First-principles data

Q: What does GGA-PBEsol give for polar orthorhombic Hf0.5Zr0.5O2 containing Si on 3.12% of cation sites and uncompensated V_O on 3.12% of O sites (at zero stress, one Zr16Hf15SiO62 SQS realization, spatially uniform switching, roles of polar and spacer layers exchanged) (remark: not checked against measurements)?
A: The energy of the polarization-reversed state with respect to the starting state, for a fixed dopant arrangement is 18.6 meV per formula unit and the switched charge density along c divided by two (P_s) is 53.2 μC cm⁻².

Task: estimate the r²SCAN+rVV10 result for polar o-HfO2 with 6.25% of the cations replaced by Gd and 1.56% of the O sites left vacant as compensation (film orientation (111), biaxial strain +1%, one Hf30Gd2O63 SQS, switching path: uniform, polar ↔ spacer layer swap) (remark: not checked against measurements).
Answer: energy of the polarization-reversed state with respect to the starting state, for a fixed dopant arrangement 16.3 meV per formula unit, switched charge density along c divided by two (P_s) 46.0 μC cm⁻² and out-of-plane P_s 26.4 μC cm⁻²